Sc₆ZnTe₂ (101̄0) (P6̄2m) by r²SCAN -> adsorption energy of whole H2 in r2SCAN -0.15 eV
PbCu₁₆Cd₇Si₈S₃₂ (Cm) by HSE -> calculated band gap 2.44 eV
Mg₃Ag₄Ga (011̄8) (R3̄m) by RPBE (remark: on (01−18), nearest to Ag and Mg) -> energy of H2O's fragments side by side in RPBE -0.87 eV
PbZn₂GeN₄ (010) (Pmn2₁) by the study of adsorption in HSE06+D4 (starting from r2SCAN's structures) -> adsorption energy of CO by HSE06+D4 -1.57 eV
Sc4Se3S (P-3m1) by r²SCAN -> energy of formation -1.92 eV/atom
Al₈Si (I4/mmm) by r²SCAN -> elongation of the equilibrium shape 1, flatness of the equilibrium shape 1.02, share of the equilibrium shape on its main form of face 49 %, mean surface energy of the equilibrium shape 0.95 J/m², formation energy of a 5 nm particle 0.180 eV per atom, sphericity of the equilibrium shape 0.95
ZrTi2Ga5 (I4/mmm) by r2SCAN+rVV10 -> shear modulus 81 GPa, Young's modulus 198 GPa
Cu₁₅Mg₈NiO₃₂ (C2/m) by r2SCAN+U -> density 4.61 g/cm³
trirutile Ta₂VO₆ (110) by r2SCAN+U -> ionization energy 4.82 eV
pyrochlore yttrium dititanate by G0W0 with spin-orbit coupling -> calculated band gap 4.81 eV
Nb₃Te (001) (P4/nmm) by rev-vdW-DF2 -> work function 4.05 eV
Pd₅Au₇ (001) (C2/m) by RPBE -> adsorption energy of H by RPBE -0.28 eV